First-principles data

ScAu<sub>2</sub>Si (110) (space group Cmcm), 11.1 Å film / HISS / E<sub>vac</sub> − E<sub>F</sub>: 4.83 eV
SiP, neutral P antisite on the Si site (P<sub>Si</sub>) in a sheet, 64-atom cell / r2SCAN / E<sub>vac</sub> − E<sub>F</sub>: 4.26 eV
HfIrGe (11-20) (space group P6<sub>3</sub>mc), 10.6 Å film / r²SCAN+SOC (remark: doubtful: the cells may differ in a second way, such as a distortion that only some of them made, so their differences needn't come from the stated change) / E<sub>vac</sub> − E<sub>F</sub>: 4.39 eV
Pd<sub>3</sub>In<sub>2</sub>Sb, (110)-oriented slab, about 12 Å thick (on the ordered crystal's own axes) / MS-PBEl / E<sub>vac</sub> − E<sub>F</sub>: 4.32 eV